DFT results

When zinc on the gallium sublattice at the Ga-core 30° Shockley partial dislocation in GaP (gallium(III) phosphide) [F-43m, no. 216] (Burgers vector 1/6⟨112⟩, line along ⟨110⟩, glide plane (111), core structure: glide set, with its core atoms paired along the line, one defect per 15.4 Å of line) is calculated with r²SCAN, the nearest-neighbour distance of Zn in the bulk, charge state -1 is 2.35 Å and the q_Löwdin(Zn), bulk, defect charge -1 is 1.29 e.
We ran r²SCAN on interstitial Zn in amorphous GeO2 (in the 0 charge state, mean over the most stable site of each cell) (remark: this method missed its lab check; a learned potential made the glass) and found that its shortest interatomic distance from Zn is 1.83 Å.